Simulation summary

Ti2Ni2In in P4/mbm, #127 was studied in PBEsol, where its formation energy equals -0.45 eV atom⁻¹.

MgSiB4 in Cmmm, #65 was studied in optB88-vdW (remark: doubtful: it includes the strain energy of another functional's geometry), where its formation energy equals 0.17 eV atom⁻¹.